Computed values

When an H atom (neighbours Ga at 1.66 Å (which has 3 O), Ga at 1.92 Å (4 O), Zn at 2.21 Å (4 O); nearest O at 2.39 and 2.45 Å) at an O vacancy holding one H (charge +1; as H on metal; the missing O was bonded to 2 Ga and 1 Zn; nearest metals Ga at 1.8 Å, Ga at 1.9 Å, Zn at 2.6 Å, Zn at 2.9 Å and Ga at 3.3 Å) in a-GaZnO (Ga:Zn = 1:1) is calculated with HSE06 on r2SCAN geometries (remark: such values missed their lab check, which had only other elements; a learned potential made the glass), the ²H C_Q is 0.080 MHz and the ηQ is 0.14.

When the gas-phase dissociative ionization e⁻ + W(CO)5(PMe3) → W(CO)5 + PMe3⁺ + 2 e⁻ is calculated with PBE0-D3(BJ)//ωB97X-D3(BJ) (remark: not checked against measurements), the thermodynamic threshold energy at 0 K is 9.96 eV.

We ran PBEsol + harmonic transition-state theory on rescaled r2SCAN geometries and vibrations on interstitial Br (Br_i) diffusion in cubic zirconium(III) nitride (ZrN) (Fm-3m) (at rest Br takes a site of N and pushes that atom out, under 1 bar of Br2, as if the solution stayed dilute and no compound formed) (remark: not checked against measurements; the small cell strains the interstitial, raising its energy; the small cell strains the saddle, raising its energy) and found that its common logarithm of the permeability coefficient in atoms per metre per second at 100 °C is -141.0, its common logarithm of the permeability coefficient in atoms per metre per second at 400 °C is -70.5 and its common logarithm of the permeability coefficient in atoms per metre per second at 800 °C is -37.8.

When gaseous PH2(OiPr) (name: isopropoxyphosphine) is calculated with G0W0@ωB97X-D3(BJ)//ωB97X-D3(BJ), the binding energy of the occupied level numbered 1 from the HOMO, degenerate sets counted once is 9.9 eV, the binding energy of the occupied level numbered 2 from the HOMO, degenerate sets counted once is 10.8 eV, the binding energy of the occupied level numbered 3 from the HOMO, degenerate sets counted once is 11.8 eV, the binding energy of the occupied level numbered 4 from the HOMO, degenerate sets counted once is 12.9 eV, the binding energy of the occupied level numbered 5 from the HOMO, degenerate sets counted once is 13.4 eV and the binding energy of the occupied level numbered 6 from the HOMO, degenerate sets counted once is 14.1 eV.

When *MoO2F2 → *MoOF2 + *O on Mo(110) predosed with oxygen to 10.7 atoms nm⁻² (1.12 nm² cell) is calculated with RPBE//rev-vdW-DF2 (remark: the layer has a lower arrangement that the search missed; the barrier may be far too high, as the path may not begin at the reactant's lowest pose; the layer rearranges into a higher form than its reference, and a lower one may exist), the TS energy vs. gas-phase reactant is 0.38 eV.

When the aqueous oxidation of the Si-H bond of Si(OH)-H on an edge of a ten-atom cage cut from silicon and capped with H, as on a (100) face (a cluster model of silicon) by H2O2 with F⁻ (3 further explicit waters, etchant at 1 mol/L, its parts already together, multistep oxidation) is calculated with LC-ωPBE-D3(BJ)/SMD//B3LYP-D4 (remark: this method missed its lab check; the change with temperature is unreliable), the log₁₀(k_TST/s⁻¹) per bond (80 °C, [preassociated etchant] = 1 M) is -5.6.

We ran r2SCAN meta-GGA on a Hf interstitial (Hf_i) in α-beryllium monoxide (in the lowest form on its migration path) (remark: a rival form or path lies close; not checked against measurements) and found that its minimum eigenvalue of the elastic dipole tensor P(q = +4), electron chemical potential at the VBM (positive for a defect that expands the host) is 30.4 eV, its P2 (principal elastic dipole components ordered P1 ≤ P2 ≤ P3, positive = expansive), q = +4, EF = E_VBM is 32.8 eV and its largest principal value of the elastic dipole tensor in charge state +4 with the Fermi level at the VBM (positive for lattice expansion) is 49.8 eV.

We ran LAK on r2SCAN geometries on an O atom (bonded to 2 Ga and 2 Zn; 2.49 Å from the defect) at an O vacancy holding one H (charge +1; as H on metal; the missing O was bonded to 1 In, 1 Ga and 2 Zn; nearest metals Zn at 1.8 Å, Zn at 1.9 Å, In at 2.2 Å, Ga at 2.3 Å and Zn at 3.4 Å) in amorphous 2:1:3 indium-gallium-zinc oxide (remark: such values missed their lab check; a learned potential made the glass) and found that its ¹⁷O C_Q is 3.66 MHz.

We ran HSE06-D3(BJ)//r2SCAN+rVV10 with a CCSD(T) cluster correction on the etch step (*Si)3Si(OH) + HF(g) + H2O(g) → (*Si)2SiF(OH) + *SiH + H2O(g) (HF breaking the Si-Si back bond, with H2O as the proton's relay) on OH-terminated Si(111) (one OH per top-layer Si) (1.15 nm² cell) (remark: r2SCAN+rVV10 missed its lab check on barriers; a higher saddle may lie on the way) and found that its activation energy Ea with respect to the adsorbed reactant state is 2.24 eV, its ETS (relative to separated reactants) is 0.78 eV and its reverse activation energy relative to the adsorbed products is 1.98 eV.

When gaseous ZrCl2(NH2) (name: amidodichlorozirconium) is calculated with G0W0@ωB97X-D3(BJ)//ωB97X-D3(BJ) (remark: not checked against measurements), the binding energy of the occupied level numbered 1 from the HOMO, degenerate sets counted once is 7.3 eV, the binding energy of the occupied level numbered 2 from the HOMO, degenerate sets counted once is 10.7 eV, the binding energy of the occupied level numbered 3 from the HOMO, degenerate sets counted once is 11.9 eV, the binding energy of the occupied level numbered 4 from the HOMO, degenerate sets counted once is 12.1 eV, the binding energy of the occupied level numbered 5 from the HOMO, degenerate sets counted once is 12.5 eV and the binding energy of the occupied level numbered 6 from the HOMO, degenerate sets counted once is 13.1 eV.

When a periodically ordered alloy containing 1 Au_Cu per 16 Cu lattice sites in copper (Cu) (Fm-3m) (neutral Cu15Au cell of symmetry Im-3m, in tension along [110], other stresses relaxed) is calculated with r2SCAN meta-GGA, the relative change in volume ΔV/V0 under 1% tensile strain is 0.3 %, the relative change in volume ΔV/V0 under 2.5% tensile strain is 0.7 %, the relative change in volume ΔV/V0 under 5% tensile strain is 1.2 %, the relative change in volume ΔV/V0 under 6.2% tensile strain is 1.3 %, the relative change in volume ΔV/V0 under 7.5% tensile strain is 1.4 % and the relative change in volume ΔV/V0 under 8.8% tensile strain is 1.5 %.

We ran HSE06 hybrid DFT on the C–Ti complex (CN–TiAl) in 2H-aluminium nitride (charge -1, spin 1/2, about Cs symmetry, nucleus: Al with 4 N at 1.85 to 1.90 Å, 3.14 Å from the atom with the most spin, mean of 2 alike) and found that its Voronoi spin population of the atom is 0.005 electrons, its s contribution to the site's PAW-sphere spin magnetisation is 0.001 electrons, its p-orbital spin population in the atom's PAW sphere is 0.001 electrons and its d contribution to the site's PAW-sphere spin magnetisation is 0.001 electrons.